Formula, Symmetry, Case, Functional, Remark, Result
tBuOH adsorbed on a free monolayer of MoS2, -, "coverage 0.72 per nm², intact", r2SCAN+rVV10, not checked against measurements, binding energy to the surface (negative if bound) -0.34 eV
gas-phase reaction TiF4(NHMe2) → TiF4 + HNMe2, -, -, CCSD(T)//PBE0-D3(BJ), not checked against measurements, bond dissociation enthalpy at 298 K 102.7 kJ/mol
SiH3SiH adsorbed on Si-terminated ZrSi2(021) (axes c < a < b), -, -, optB88-vdW//rev-vdW-DF2, the same calculation in rev-vdW-DF2 missed its lab check; a bond is so stretched that an adsorbate may be little more than its pieces, formation energy referenced to gas-phase SiH4 and H2 -1.05 eV
bilayer of α-In2Se3-type In2S3 (fourfold side down) sliding from AbBcA BcCaB to AbBcA CaAbC stacking, -, "sites lettered from the bottom, anions in capitals", LDA, "not checked against measurements; rough, as the gap is nearly or fully closed; a layer's own planes slip at some shifts, so it may keep its form only by symmetry; a change to the β form may be easier than sliding", sliding barrier (out of AbBcA BcCaB stacking) 22.82 meV per unit cell; sliding barrier per area (out of AbBcA BcCaB stacking) 1.802 meV/Å²; sliding barrier (out of AbBcA CaAbC stacking) 20.30 meV per unit cell
CH3C(CH3)NCCH2 adsorbed on the Si-terminated NiSi2(111) surface, -, -, r2SCAN+rVV10//rev-vdW-DF2, the same calculation in rev-vdW-DF2 missed its lab check, "formation energy E_f with respect to gaseous CH4, NH3 and H2 5.25 eV"
"La–Gd co-doped polar o-phase ZrO2 (Pca2_1) with La on 3.12% and Gd on 3.12% of cation sites, compensated by vacancies on 1.56% of O sites", -, "stress-free, one quasi-random Zr30LaGdO63 cell, uniform polarization reversal through the tetragonal structure", HSE06 on r2SCAN+rVV10 geometries, 4f levels left out, calculated band gap (at the transition state) 5.05 eV
amorphous Si3N4 with 4.3 NH2 and 4.3 NH per 100 Å² of surface, -, "diethyl disulfide adsorbed, 1.16 nm² cell", transition-state theory on rev-vdW-DF2//r2SCAN+rVV10, not checked against measurements; one patch of a glass that a learned potential made; the slab has a lower form, Arrhenius E_a for molecular desorption at 250 °C 0.55 eV; log10 of the first-order rate constant for molecular desorption in s⁻¹ at 150 °C 10.4; log10 of the first-order rate constant for molecular desorption in s⁻¹ at 250 °C 11.7; log10 of the first-order rate constant for molecular desorption in s⁻¹ at 350 °C 12.5; log10 of the first-order rate constant for molecular desorption in s⁻¹ at 450 °C 13.1
•C≡Si3 defect near the Al2O3/4H-SiC(0001) interface, -, "1.1 Å into the 4H-SiC from interface 2, the C face, (000-1), of 4H-SiC against Al2O3", HSE, one site in one model; this method missed its lab check, "isotropic C-13 hyperfine coupling of the atom with the largest spin density, charge state 0 90.0 MHz"
wurtzite GaN, P63mc, "interstitial Rh, net spin 0 μB at charge +3 and 1 μB at charge +2", DD-r2SCAN, such values missed their lab check, 0 K emission peak width (FWHM) for capture of a CBM electron by the +3 charge state 0.41 eV
an adlayer of RhCp on Rh(111), -, 1.57 nm² cell, rev-vdW-DF2, not checked against measurements, "mean energy of formation per adsorbate from Rh(s), CH4(g) and H2(g) at 0.6 per nm² 5.03 eV; mean energy of formation per adsorbate from Rh(s), CH4(g) and H2(g) at 1.9 per nm² 4.99 eV; mean energy of formation per adsorbate from Rh(s), CH4(g) and H2(g) at 2.5 per nm² 5.01 eV; mean energy of formation per adsorbate from Rh(s), CH4(g) and H2(g) at 3.2 per nm² 5.11 eV; mean energy of formation per adsorbate from Rh(s), CH4(g) and H2(g) at 3.8 per nm² 5.15 eV; mean energy of formation per adsorbate from Rh(s), CH4(g) and H2(g) at 4.5 per nm² 5.23 eV"
amorphous 1:2:1 indium-gallium-zinc oxide, -, "Zn atom (neighbours O at 1.94, 2.01, 2.05 and 2.06 Å; nearest metal Zn at 2.99 Å), defect-free, quenched sample 2", HSE06 ΔSCF on r2SCAN geometries, not checked against measurements; a learned potential made the glass, Zn 2p binding energy relative to the average for zinc in the defect-free film 0.21 eV
amorphous-state AlF3, -, "ligand transfer F* + SiCl4 → Cl* + SiFCl3, which hands Cl to a top Al atom (originally bonded to 5 F), 1.39 nm² cell", RPBE//r2SCAN+rVV10, r2SCAN+rVV10 missed its lab check on barriers; a higher saddle may lie on the way; one site of one small amorphous model; the barrier may be largely the molecule's release from another site, "reaction barrier with respect to the adsorbed reactant 0.96 eV; transition state energy with respect to the separated reactants 1.14 eV; backward barrier from the adsorbed product state 1.03 eV; effective barrier including desorption, defined as the largest rise from any state to a later state 1.14 eV"
reaction Al(N(CH3)2)2* → Al(N(CH3)2)* + N(CH3)2* on Al-terminated RuAl(100), -, -, harmonic transition-state theory on r2SCAN+rVV10//rev-vdW-DF2, the same calculation in rev-vdW-DF2 missed its lab check on barriers, "log10 of the forward rate coefficient in s⁻¹ at 200 °C 1.3; log10 of the forward rate coefficient in s⁻¹ at 300 °C 3.4; log10 of the forward rate coefficient in s⁻¹ at 400 °C 4.9; log10 of the reverse rate constant in s⁻¹ at 300 °C, per site at unit coverages 9.7"
gaseous InCl3(thf), -, name: trichloro(tetrahydrofuran)indium, binary-encounter-Bethe (BEB) theory on Hartree-Fock orbitals with an ωB97M-V threshold, not checked against measurements, total electron ionization cross section at 12 eV 0.352 Å²; total electron ionization cross section at 15 eV 2.69 Å²; total electron ionization cross section at 20 eV 7.75 Å²; total electron ionization cross section at 30 eV 15.1 Å²; total electron ionization cross section at 50 eV 21.6 Å²; total electron ionization cross section at 70 eV 23.2 Å²
HCl-modified wurtzite ZnO(10-10) (4.5 molecules/nm² adsorbed on the clean surface), -, 1.34 nm² cell, r2SCAN+rVV10, from a provisional projection, "average H–O ICOHP of added H bonded to 1 O -9.18 eV; ICOBI bond index of the H–O bonds, averaged over added H with O coordination number 1 0.75"
reaction Ni(iPr-amd)2* → Ni(CH3CH(CH2)NC(CH3)NCH(CH3)CH3)(iPr-amd)* + H* on Al/Ni-terminated NiAl(110) precovered with 8.5 H per nm², -, "1.64 nm² cell, iPr-amd: N,N'-diisopropylacetamidinate", harmonic transition-state theory on RPBE//rev-vdW-DF2, "any barrier to entering the layer is left out; may be too fast, as any rise to the separated fragments isn't counted", "log10 of the reactive uptake coefficient at 300 °C, excluding site blocking by the layer -35.5"